Simulation summary

crystal  space group  system  functional  remark  result
h-BN  P6₃/mmc  Mg_B-Hᵢ complex, at the measured lattice, charge -1, spin 1/2, about Cs symmetry, nucleus: N with 3 B at 1.45 to 1.51 Å and 1 Mg at 2.25 Å, 1.51 Å from the atom with the most spin  HSE06 hybrid DFT  this charge is never the stable one  smallest-magnitude principal value of the ¹⁴N hyperfine tensor 17.3 MHz; ¹⁴N A-tensor eigenvalue of intermediate magnitude 17.5 MHz; principal ¹⁴N hyperfine coupling constant of largest magnitude 23.5 MHz; core spin-polarisation contribution to the ¹⁴N Fermi contact term -1.09 MHz
Al(CH3)2Cl adsorbed on Al-terminated θ-CuAl2(001) precovered with 2.2 hfac per nm²  -  1.83 nm² cell, hfac: hexafluoroacetylacetonate  optB88-vdW//rev-vdW-DF2  the same calculation in rev-vdW-DF2 missed its lab check on clean surfaces; the layer rearranges into a lower form than its reference; the layer has a lower arrangement that the search missed; the search may have missed a lower arrangement of the layer; the clean surface's cell may differ in width; it binds differently on the clean surface  adsorption energy difference from the bare surface (positive if weaker) 0.27 eV
adsorbate-free (100) surface of Si₀.₅Ge₀.₅ with p(2×2)-ordered tilted dimers  -  O atom (bonded to 2 Si of the surface) of reacted N2O (split into N2 (with no bond to the surface) and O (on Si)), surface concentration Γ = 0.82 nm⁻²  PBEsol ΔSCF on r2SCAN+rVV10 geometries  one random arrangement of the alloy; other products may be lower  O 1s core ionization energy (relative to the vacuum level of the surface with no adsorbate, calibrated using one experimental peak) 536.10 eV
amorphous indium gallium zinc oxide with an atomic ratio of In:Ga:Zn = 2:3:1  -  In atom (bonded to 6 O; 3.60 Å from the defect) at an O vacancy (charge +2; the missing O was bonded to 2 In, 1 Ga and 1 Zn; nearest metals In at 2.1 Å, Ga at 2.2 Å, In at 2.3 Å, Zn at 2.6 Å and In at 3.2 Å)  r2SCAN meta-GGA  not checked against measurements; a learned potential made the glass; without the cell's charged background, about 0.2 eV higher per unit of positive charge; with the core hole its sign may differ  initial-state chemical shift of the In 1s binding energy from its mean in the defect-free film -0.81 eV; ΔEB(In 1s, initial state) with respect to the same site in the defect-free cell 0.05 eV
bare θ-TaN(0001), ending in Ta  -  C atom (in C2H5; bonded to 3 H and C, and to Ta of the surface) of reacted EtSH (split into C2H5 (on Ta), S (on Ta) and H (on Ta)), surface concentration Γ = 1.12 nm⁻²  RPBE ΔSCF on r2SCAN+rVV10 geometries  not checked against measurements; the surface is metastable, as it has a lower form; other products may be lower  core-level C 1s binding-energy shift (relative to C bonded to 3 H and C in gaseous EtSH, after adding the adsorbate-free surface's work function) -1.12 eV
alpha-Al₂O₃  -  As_O center, overall spin moment 0 μB when the defect charge is +1, 1 μB when it is 0  HISS  a lower electronic state was found; one vibration describes it poorly; such values missed their lab check  Huang-Rhys parameter for charge state +1, from the relaxed geometry of charge state 0 48; effective phonon energy ħΩ in charge state +1, along the +1/0 configuration coordinate 32 meV; Huang-Rhys parameter for charge state 0, from the relaxed geometry of charge state +1 91; effective phonon energy ħΩ in charge state 0, along the +1/0 configuration coordinate 27 meV; PL band width W(0 K) for electron capture by the +1 state 0.68 eV; emission FWHM at 0 K for hole capture in charge state 0 0.50 eV
vapor-phase ligand metathesis of GeCl₄ with Ga(CH₃)₃ giving GeCl₃CH₃ and Ga(CH₃)₂Cl  -  -  ωB97M-V//ωB97X-D3(BJ)  -  ratio of the Eckart tunneling-corrected to the uncorrected rate constant for the highest TS at 100 °C 1; ratio of the Eckart tunneling-corrected to the uncorrected rate constant for the highest TS at 200 °C 1; ratio of the Eckart tunneling-corrected to the uncorrected rate constant for the highest TS at 300 °C 1; ratio of the Eckart tunneling-corrected to the uncorrected rate constant for the highest TS at 400 °C 1
2H-AlN  -  Sb_N center, overall spin moment 3 μB when the defect charge is +3, 2 μB when it is +2  DD-r2SCAN + one-dimensional multiphonon theory with HSE06 coupling  the spin is unsure; other routes probably dominate; the repulsion is overstated; such values missed their lab check badly, and real capture can be far faster  hole capture cross-section σp at room temperature via direct multiphonon emission, defect charge q = +2 before capture 1.1e-23 cm²
cubic diamond (C)  -  B_C-O_C complex, lowest-energy configuration for each charge state  r2SCAN meta-GGA  -  (+/0) charge transition level above the VBM 0.78 eV; d(ET − EV)/dp, +1/0 level 6 meV/GPa; pressure coefficient of EC − ε(+1/0) 0 meV/GPa
wurtzite ZnO  -  Tc substituting for Zn, charge-state-specific ground-state geometry  HSE06 hybrid DFT  the spin is unsure; not checked against measurements  E_f(strained) − E_f(unstrained) for q = +2 at EF = E_VBM, hydrostatic ΔV/V0 = -1.5% 144 meV; E_f(strained) − E_f(unstrained) for q = +2 at EF = E_VBM, hydrostatic ΔV/V0 = +1.5% -146 meV; strain-induced shift in formation energy under -2% in-plane biaxial strain on (001), q = +2, EF = E_VBM 343 meV; strain-induced shift in formation energy under +2% in-plane biaxial strain on (001), q = +2, EF = E_VBM -356 meV; formation enthalpy change of the defect in charge state +2 with uniaxial loading along [100] to -1% strain, preferred orientation, Fermi energy at the valence-band edge 78 meV; formation enthalpy change of the defect in charge state +2 with uniaxial loading along [100] to +1% strain, preferred orientation, Fermi energy at the valence-band edge -21 meV
baddeleyite (ZrO₂)  -  Fe_Zr center, overall spin moment 5 μB when the defect charge is -1, 4 μB when it is -2  HSE06 hybrid DFT  the carrier changes its orbital on the way; such barriers missed their lab check, and real ones can be far lower  non-radiative electron-capture barrier by Marcus theory, starting from charge state -1 0.22 eV
vacuum-separated Hf₀.₅Zr₀.₅O₂ (110) slab containing 2 cation planes and constructed from the tetragonal structure (space group P42/nmc)  -  Miller indices w.r.t. a = 3.6, b = 3.6, c = 5.2 Å, alternating Hf/Zr planes, free in-plane lattice, areas normalized to the unrelaxed cut, clean  LDA on r2SCAN+rVV10 geometries  not checked against measurements  polymorph energy of the bulk from which the slab was cut, measured from the monoclinic (P21/c) bulk 84.7 meV per cation
ordered Mg₀.₂₅Zn₀.₇₅Se  P4̄3m  Pt_Mg center, ordered phase of the alloy  r2SCAN with HSE06 band edges  such peaks were too low in GaN  vertical emission energy for radiative electron capture by the +1 state 1.35 eV
uncovered (111) face of iridium  -  band of the rock of CH3 bonded to C (mixed with the wag of CH2 bonded to C and Ir; the 2nd highest in wavenumber of 3 such; 2 modes per cell) at the reacting site after the step ZnEt* → Zn* + Et* (earlier: ZnEt2 dissociates at its bond to Et), 1.0 nm² surface cell  r2SCAN+rVV10  such values missed their lab check in r2SCAN+rVV10; noisy force constants; the product may have lower forms  harmonic vibrational frequency (intensity-weighted average) 949 1/cm; ω_harm (D in place of H) 705 1/cm
additional N atom in a-Ti₃₅Al₁₅N₅₀  -  in one cell, at the most stable site, with nearby atoms Al 1.88, Ti 2.05, Ti 2.08, Ti 2.09, Ti 2.09 Å away, without zero-point energy  PBEsol on rescaled r2SCAN geometries  not checked against measurements; a learned potential made the glass  lowest site solution energy per atom referenced to gaseous N₂ -1.77 eV
Si(100)-(2×1) with every dimer capped by one NH₂ and one H, the NH₂ groups aligned on one side of the row  -  surface N atom (bonded to 2 H and Si, and to Ta of the adsorbate; donating an H bond to N; 0.1 Å below the adsorbate-free surface's top heavy atom) beside intact adsorbed TaCl5, surface concentration Γ = 0.85 nm⁻²  HSE06 ΔSCF on r2SCAN+rVV10 geometries  its lab check passed, but had no case like this  N 1s core ionization energy (relative to the vacuum level of the surface with no adsorbate, calibrated using one experimental peak) 403.31 eV
single W adatom on the adsorbate-free Ti-terminated TiN(111) face  -  -  transition-state theory on rev-vdW-DF2  the same calculation in r2SCAN+rVV10 missed its lab check on barriers; the program warned about an electronic state  rate constant k_hop(25 °C) per path, easiest direction 2.1e+08 s⁻¹; rate constant k_hop(100 °C) per path, easiest direction 1.3e+09 s⁻¹; rate constant k_hop(250 °C) per path, easiest direction 1e+10 s⁻¹; rate constant k_hop(400 °C) per path, easiest direction 3.2e+10 s⁻¹
hexagonal La₂O₃  -  Cu_La center, overall spin moment 1 μB when the defect charge is -1, 0 μB when it is -2  HSE06 hybrid DFT  it has rearranged away from the named sites; such values missed their lab check  relaxation energy in charge state -1, from the equilibrium geometry of charge state -2 1.61 eV; relaxation energy in charge state -2, from the equilibrium geometry of charge state -1 2.11 eV
gaseous VH(vinyl)3⁻  -  triplet, rearranged, anion of: hydridotrivinylvanadium  ωB97X-D3(BJ)  -  ZPVE 3.465 eV
oxygen vacancy with incorporated hydrogen near the interface between amorphous ZrO₂ and the amorphous Al₂O₃ beneath it  -  1.8 Å into the a-ZrO₂ from interface 1  HISS  one site in one model; a metastable level in HSE06; the passivant doesn't stay bonded at the defect; its depth differs with its charge; the same calculation in HSE06 missed its lab check  (+3/+2) charge transition level above the VBM of amorphous ZrO₂ 4.83 eV; (+2/+1) charge transition level above the VBM of amorphous ZrO₂ 2.12 eV
gaseous GeH(OH)2  -  name: hydridodihydroxogermanium  G0W0@ωB97X-D3(BJ)//ωB97X-D3(BJ)  not checked against measurements  binding energy of occupied level 13, counted from the highest, with levels of like energy grouped 30.8 eV; binding energy of occupied level 14, counted from the highest, with levels of like energy grouped 31.3 eV
vapor-phase ligand metathesis of ReCl₅ with SiH(CH₃)₃ giving ReHCl₄ and SiCl(CH₃)₃  -  -  transition-state theory with Eckart tunneling on ωB97M-V//ωB97X-D3(BJ)  not checked against measurements; strong spin-orbit coupling is left out  log10 of the bimolecular rate constant in cm³/(molecule·s) at 100 °C (high-pressure limit) -16.0; log10 of the bimolecular rate constant in cm³/(molecule·s) at 200 °C (high-pressure limit) -15.7; log10 of the bimolecular rate constant in cm³/(molecule·s) at 300 °C (high-pressure limit) -15.5; log10 of the bimolecular rate constant in cm³/(molecule·s) at 400 °C (high-pressure limit) -15.4
uncovered (0001) face of cobalt  -  C atom (bonded to H and 2 C, and to 2 Co of the surface; one of 2 alike) of intact adsorbed (benzene)(1,3-cyclohexadiene)ruthenium, surface concentration Γ = 1.19 nm⁻²  RPBE ΔSCF on r2SCAN+rVV10 geometries  its lab check passed, but had no case like this; partly dissociated, with a bond stretched by over 18%  C 1s BE (vs. EF, one-point calibration to experiment) 284.13 eV
gaseous BrCN  -  name: cyanogen bromide  G0W0@ωB97X-D3(BJ)//ωB97X-D3(BJ)  -  binding energy of occupied level 1, counted from the highest, with levels of like energy grouped 12.0 eV; binding energy of occupied level 2, counted from the highest, with levels of like energy grouped 13.9 eV; binding energy of occupied level 3, counted from the highest, with levels of like energy grouped 14.5 eV; binding energy of occupied level 4, counted from the highest, with levels of like energy grouped 18.2 eV